DFT results

Crystal & Case & Functional & Remark & Result \\
\hline
quartz-type GeO2 & vacancy–H complex (V_Ge–H_i), charge -1, atom: O with 1 H at 1.02 Å and 1 Ge at 1.72 Å, 1.0 Å from the defect & PBEsol ΔSCF on r²SCAN geometries & such values missed their lab check & O 1s binding energy shift with respect to the pristine bulk -1.39 eV \\
O3/a-SiO2 with 4.1 surface Si-CH3 groups per nm² & coverage 0.69 per nm², reacted: split into CH3O (with CH3 from the surface, unbound) and O2 (on C and Si), 1 O-O bond opened & r²SCAN+rVV10 & not checked against measurements; one small patch, and a learned potential made the glass; other products may be lower & E_ads for reactive adsorption from the gas phase (negative if exothermic) -5.34 eV \\
gas-phase dissociative ionization e⁻ + HfCl4(py) → HfCl3(py) + Cl⁺ + 2 e⁻ & py: pyridine & B2GP-PLYP-D3(BJ)//ωB97X-D3(BJ) & not checked against measurements & thermochemical threshold at 0 K 17.75 eV \\
amorphous SiO2 with one OH group to six Si, containing one interstitial K atom & Fermi level at mid-gap & PBEsol on r²SCAN geometries & not checked against measurements; the glass is a bond-switching model & most stable charge state 1 e \\